- amorphous Al2O3 with 7.2 OH/nm², those unreacted O-H bonds that were held in place (3 per cell) around the step O-H* + HfCl4 → O-HfCl3* + HCl, 1.1 nm² cell: finite-field PBEsol (remark: not checked against measurements; one small patch, and a learned potential made the glass; other bonds also changed, which the equation doesn't show; the product may have lower forms; each bond is taken as a local mode) total integrated IR intensity of their stretching bands after the step (out-of-plane polarization) 54 km/mol
- amorphous indium-zinc oxide (1:5 In:Zn), Zn atom (neighbours O at 1.89, 1.95, 1.96 and 2.06 Å; nearest metal Zn at 2.74 Å), defect-free, quenched sample 3: HSE06 ΔSCF on r2SCAN geometries (remark: not checked against measurements; a learned potential made the glass) Zn 2p BE shift vs. mean Zn BE of the defect-free film -0.14 eV
- 2H-aluminum nitride, Si–B complex (Si_Al–B_Al), charge +1, C1 symmetry, local vibrational mode: the 4th highest of 4, mostly of atoms other than the defect's B and Si, in a phonon gap: r2SCAN (remark: its lab check passed, but had no case like this) harmonic vibrational wavenumber 593 1/cm
- N2H4(ad) → 2 NH2(ad) on Ru(0001) (CO precoverage: 9.8 nm⁻²), 1.02 nm² cell: harmonic transition-state theory on optB88-vdW//rev-vdW-DF2 (remark: the same calculation in rev-vdW-DF2 missed its lab check on clean surfaces' barriers; any barrier to entering the layer is left out) log₁₀ of the reaction probability per gas-surface collision at 300 °C, without blocking by the layer 0.0
- tungsten disilicide (WSi2) (space group I4/mmm), diffusion of interstitial He: r2SCAN+rVV10 on rescaled r2SCAN geometries (remark: not checked against measurements) activation barrier for 3D migration neglecting zero-point vibrational energy 1.46 eV, activation energy for three-dimensional migration including r2SCAN zero-point energy 1.44 eV
- SiO2(101) (α-cristobalite, starting termination 4.9 F/nm², then O → 2 F at 1.8 sites/nm²), reaction O(surface) + 2 HF(g) → 2 F(surface) + H2O(g), 1.63 nm² cell: HSE06//r2SCAN+rVV10 (remark: not checked against measurements) average reaction energy from zero to this coverage -0.71 eV, interval-averaged reaction energy (coverage from 1.2/nm² to the current coverage) -0.74 eV
- bixbyite indium oxide, Ru on the In site (Ru_In), on the In site with 6 O neighbours at a mean 2.18 Å, net spin 2 μB at charge +1 and 1 μB at charge 0: DD-r2SCAN (remark: the host also self-traps holes; such values missed their lab check) Eem for hole capture at q = 0 (vertical, if radiative) 2.17 eV
- amorphous In-Ga-Zn oxide (In:Ga:Zn = 2:1:3), In atom (with a share of the trapped electrons; neighbours O at 2.14, 2.16, 2.22 and 2.56 Å; nearest metal Zn at 2.81 Å; 1.44 Å from the defect) at an O vacancy (charge 0; the missing O was bonded to 1 In and 3 Zn; nearest metals In at 1.4 Å, Zn at 1.9 Å, Zn at 2.0 Å, Zn at 2.2 Å and Zn at 3.2 Å): LAK on r2SCAN geometries (remark: such values missed their lab check, which had only other elements; a learned potential made the glass; the sign means little, as η is near 1) ¹¹⁵In quadrupolar coupling constant C_Q 235 MHz, ηQ 0.95
- ordered ZnSe0.25S0.75 (space group P-43m), Nb on the Zn site (Nb_Zn), an ordered alloy: r2SCAN Q_Bader(Nb), q = +3 1.96 e, Q_Bader(Nb), q = +2 1.80 e, Q_Bader(Nb), q = +1 1.58 e, Q_Bader(Nb), q = 0 1.30 e
- o-hafnium oxide (space group Pca21), Ti–Mg complex (Ti_Hf–Mg_Hf), charge -1, spin 1/2, about C1 symmetry, nucleus: Hf with 7 O at 2.02 to 2.25 Å, 2.25 Å from the atom with the most spin: HSE06 (remark: this charge is never the stable one; the electron may be partly the host's own; the isotropic part lacks core polarization) Hf-177 isotropic HFCC -15.6 MHz, ¹⁷⁷Hf anisotropic hyperfine parameter b (A∥ = a + 2b) 0.32 MHz
- otherwise clean InP(110) surface, reaction Ga(C2H5)2* → GaC2H5* + H* + C2H4(g) (β-hydride elimination; the group's β H atom goes to a surface In atom that is bonded to its site) at two bonded surface atoms (In-H and P-Ga(C2H5)2), 1.47 nm² cell: r2SCAN+rVV10 net Bader charge of the reacting In atom at the saddle point 0.96 e, net Bader charge of the reacting Ga atom at the saddle point 1.10 e, net Bader charge of the reacting H atom at the saddle point -0.32 e
- bare (111)-oriented iridium surface, surface Ir atom (bonded to 9 Ir, and to C and Ir of the adsorbate; 0.3 Å above the adsorbate-free surface's top heavy atom) beside intact adsorbed (1,3-cyclohexadiene)(methylcyclopentadienyl)iridium, coverage 0.98 per nm²: r2SCAN+rVV10 (remark: partly dissociated, with a bond stretched by over 18%) length of the shortest iridium–iridium bond 2.70 Å, maximum Ir–Ir bond length 2.89 Å, Ir–C(ads) bond length 2.16 Å, bond distance r(Ir–Ir) to the adsorbate 2.80 Å
- beta-Si3N4 (0001) (clean surface), C atom (bonded to 2 F and 2 C; C-F 1.31 to 1.42 Å, C-C 1.57 Å) of intact adsorbed octafluorocyclobutane, coverage 0.67 per nm²: r2SCAN ΔSCF on r2SCAN+rVV10 geometries (remark: its lab check passed, but had no case like this; the surface is metastable, as it has a lower form; at best metastable, as a reacted form is lower; less sure, as electrons probably drifted into a level that the hole pulls down) C 1s core ionization energy (relative to the vacuum level of the surface with no adsorbate, calibrated using one experimental peak) 296.57 eV
- amorphous indium-gallium oxide (2:1 In:Ga), O atom (bonded to 2 In and 1 Ga; 3.07 Å from the defect) at an O vacancy (charge +2; the missing O was bonded to 4 In; nearest metals In at 2.3 Å, In at 2.4 Å, In at 2.5 Å, In at 2.8 Å and In at 3.0 Å): r2SCAN (remark: such values missed their lab check; a learned potential made the glass) ¹⁷O quadrupole coupling C_Q (eQV_zz/h) 6.00 MHz, ηQ 0.68
- H-terminated Ge(111) (one H per surface Ge atom), band of the skeletal bend at Hf bonded to Ge and three N (mixed with the skeletal bend at N bonded to two C and Hf; torsion of CH3 bonded to N; one mode per cell) at the reacting site after the step Ge-H* + Hf(NMe2)4 → Ge-Hf(NMe2)3* + HNMe2, 1.2 nm² cell: rev-vdW-DF2 (remark: the product may have lower forms) ω_harm 300 1/cm
- the gas-phase protolysis V(N(CH3)2)4 + N2H4 → V(N(CH3)2)3(NH2NH) + HN(CH3)2: transition-state theory with Eckart tunneling on ωB97M-V//ωB97X-D3(BJ) (remark: this method missed its lab check on rates; part of the path wasn't followed, so the barrier may be higher) common logarithm of the high-pressure limiting rate coefficient in cm³ molecule⁻¹ s⁻¹ at 100 °C -23.5, common logarithm of the high-pressure limiting rate coefficient in cm³ molecule⁻¹ s⁻¹ at 200 °C -21.6, common logarithm of the high-pressure limiting rate coefficient in cm³ molecule⁻¹ s⁻¹ at 300 °C -20.3, common logarithm of the high-pressure limiting rate coefficient in cm³ molecule⁻¹ s⁻¹ at 400 °C -19.4
- ordered Hf0.5Zr0.5O2 (space group Pc), N on the O site (N_O), on the O site with 2 Hf + 1 Zr neighbours at a mean 2.11 Å, net spin 1 μB at charge +2 and 0 μB at charge +1, in a metastable form at charge +1: HISS (remark: this method missed its lab check) double donor level (2+/+) above Ev 2.80 eV, double donor level (2+/+) below Ec 3.70 eV
- RhCl(CO)* → RhCl* + CO* on Rh(211) precovered with 15.0 O atoms/nm², 1.07 nm² cell: r2SCAN+rVV10//rev-vdW-DF2 (remark: the same calculation in rev-vdW-DF2 missed its lab check on clean surfaces' barriers; the surface itself rearranges; the layer rearranges into a higher form than its reference, and a lower one may exist; the search may have missed a lower arrangement of the layer; the slab's lower magnetic state isn't used) reaction barrier measured from the adsorbed reactant 2.32 eV
- InGaZnO4:W (R3m) at a doping concentration of 7.7×10²⁰ cm⁻³ (6.25% of Zn replaced), crystal with Ga and Zn in separate layers, periodic array of neutral dopants, at the undoped r2SCAN lattice, site symmetry 3m, no spin-orbit coupling: LAK on r2SCAN geometries (remark: not checked against measurements) W contribution to the conduction band minimum 0.6 %, CBM exchange splitting ΔEex (minority − majority) 0.021 eV
- c-silicon, C–Au complex (C_i–Au_Si), net spin 1 μB at charge 0 and 0 μB at charge -1: DD-r2SCAN (remark: the spin is unsure; the same atoms are lower as another defect; may be a broken-symmetry spin state) mass-weighted displacement ΔQ between charge states 0 and -1 1.23 amu^½ Å, largest atom displacement on changing charge state, 0/-1 0.08 Å
- non-crystalline sp² BN, reaction B-N + H2S → B-SH + H-N of one molecule with one B-N bond, at one 1.41 Å bond picked for a low transition state, with the attacked B bonded to 3 N, and the leaving N to 3 B at angles of 112° and 123° to the bond: r2SCAN+rVV10 (remark: the glass is a bond-switching model; other bonds change too; the highest of 2 saddles; rough, as the saddle's unstable mode wasn't resolved; the attacked bond doesn't fully break) zero-point energy (ZPE) contribution to the transition state energy, referenced to the isolated molecule and the empty glass 0.18 eV
- amorphous indium-gallium oxide (1:2 In:Ga), O atom (neighbours Ga at 1.88 Å (which has 5 O), In at 2.16 Å (5 O), In at 2.20 Å (5 O), Ga at 2.20 Å (5 O); 1.39 Å from the defect) at an O vacancy (charge 0; the missing O was bonded to 2 In and 2 Ga; nearest metals In at 1.8 Å, Ga at 2.1 Å, Ga at 2.1 Å, In at 2.6 Å and Ga at 3.3 Å), 1 eV broadening, energy scale calibrated to ZnO's measured peak: LAK with a full core hole on r2SCAN geometries (remark: such values missed their lab check; a learned potential made the glass) oxygen K-edge XAS onset (0.25 Mb cross-section threshold) 532.02 eV, center of gravity of the O K-edge absorption from 528 to 548 eV 538.42 eV, O K-edge NEXAFS peak position (1st of 3) 533.4 eV, photon energy of O K-edge absorption peak 2 of 3 534.9 eV, E_peak (O K-edge absorption, peak 3 of 3) 539.9 eV
- non-crystalline Ga2O3, Ga atom (bonded to 4 O; 2.74 Å from the defect) at an O vacancy (charge 0; the missing O was bonded to 3 Ga; nearest metals Ga at 1.6 Å, Ga at 1.6 Å, Ga at 2.7 Å, Ga at 3.1 Å and Ga at 3.6 Å): HSE06 on r2SCAN geometries (remark: such values missed their lab check; a learned potential made the glass) ⁷¹Ga quadrupole coupling constant (C_Q) -11.2 MHz
- gaseous WF3Cl, name: chlorotrifluorotungsten: binary-encounter-Bethe (BEB) theory on G0W0 levels//ωB97X-D3(BJ) (remark: not checked against measurements; a ground state's spin is unsure) total cross section for ionization by electron impact at 70 eV 10.8 Å², total cross section for ionization by electron impact at 100 eV 11.1 Å², total cross section for ionization by electron impact at 200 eV 9.52 Å², total cross section for ionization by electron impact at 500 eV 5.99 Å², total cross section for ionization by electron impact at 1000 eV 3.74 Å²
- pristine InAs(110), band of the antisymmetric Hf-Cl stretch of Cl bonded to Hf (one mode per cell) at the reacting site after the step HfCl4 → HfCl3* + Cl*, 1.6 nm² cell: r2SCAN+rVV10 (remark: noisy force constants; the product may have lower forms) bond-parallel Cartesian force constant k∥ between the two bonded atoms 13.5 eV/Å²
- protonolysis reaction SiH2Cl2(g) + CH3C(O)OH(g) → SiHCl2OC(CH3)(O)(g) + H2(g): transition-state theory with Eckart tunneling on r2SCAN-D4//ωB97X-D3(BJ) (remark: the same calculation in ωB97M-V missed its lab check on rates) common logarithm of the high-pressure limiting rate coefficient in cm³ molecule⁻¹ s⁻¹ at 100 °C -22.5, common logarithm of the high-pressure limiting rate coefficient in cm³ molecule⁻¹ s⁻¹ at 200 °C -21.0, common logarithm of the high-pressure limiting rate coefficient in cm³ molecule⁻¹ s⁻¹ at 300 °C -20.0, common logarithm of the high-pressure limiting rate coefficient in cm³ molecule⁻¹ s⁻¹ at 400 °C -19.3
- near-interfacial V_O defect with one H atom added, a-HfO2 on a-Al2O3, 5.0 Å into the amorphous Al2O3 from interface 1: r2SCAN (remark: one site in one model; the defect moves or rebonds away from this site; an unsure charge correction; a lower structure may be missing; the passivant doesn't stay bonded at the defect; includes a wider rearrangement of the stack; its depth differs with its charge; not checked against measurements) Eb (positive if bound) vs. interstitial H 4.6 Å into amorphous Al2O3, EF at the valence band maximum of amorphous HfO2 0.19 eV, EB, positive when bound, relative to interstitial H 4.6 Å deep in amorphous Al2O3, EF at the centre of the amorphous HfO2 gap 0.19 eV
- an extra O atom in amorphous Mo36Si18N46, in one cell, at the highest saddle of the easiest endless path, with nearby atoms Si 1.61, Mo 1.89, N 2.22 Å away, without zero-point energy: PBEsol on rescaled r2SCAN geometries (remark: not checked against measurements; for H in metallic glasses such barriers are mostly above the measured ones; a learned potential made the glass) energy barrier to permeation per permeating atom measured from gas-phase O2 (S = 1) -0.43 eV, activation energy for diffusion 2.50 eV
- a-Al2O3 between two TiN(001) contacts, O atom (bonded to 3 Al at 1.77 to 1.87 Å; 3.3 Å from the defect's centre; 5.4 Å into the amorphous Al2O3 from the electrode's outer plane) at an O vacancy (2.2 Å into the amorphous Al2O3 from the electrode's outer plane) in a stack: r2SCAN (remark: one small model of the interface; the stack has a lower, rebuilt form) Bader charge on O in the ground state -1.71 e, on-site electron population difference, core-hole state minus ground state, in bands within ~1 eV of EF 0.01
- second transition state in the aqueous cleavage of the Zn-O bond of Zn(OH)(H2O)2-OZn(OH)(H2O)2 (a cluster model of an oxide of In, Ga, Zn or Sn, such as IGZO or ITO) by H3PO4, 3 further explicit waters, etchant at 1 mol/L, a path on which the metal first binds the new group; at this point: Zn-O breaks: B3LYP-D4/C-PCM modulus of the imaginary frequency ωi 90 1/cm
- 2H-MoSe2 (P63/mmc) with W on 4.17% of the Mo sites (6.7×10²⁰ cm⁻³), bulk layered crystal, periodic array of neutral dopants, at the undoped r2SCAN+rVV10 lattice, no spin-orbit coupling: r2SCAN on r2SCAN+rVV10 geometries (remark: not checked against measurements) CB group velocity divided by that of the pristine host, corrected for supercell folding and taken at the level one electron per impurity atom would reach 1.01, spectral weight retained by the unfolded CB at the energy that one electron per dopant would fill it to 99 %, fraction of conduction-band weight on tungsten at the level one electron per dopant would fill to 2.1 %, wavefunction weight of the undoped conduction band on the replaced atom, at the nominal Fermi level for one electron per impurity atom 3.1 %
- an S vacancy with added F near the interface of h-BN on monolayer MoS2, 1.5 Å into the monolayer MoS2 from interface 1: HISS (remark: one site in one model; shallow levels aren't counted; includes a wider rearrangement of the stack) most stable charge state for EF at the valence band maximum of monolayer MoS2 1 e, thermodynamically stable charge state q at EF = Ec of monolayer MoS2 0.00 e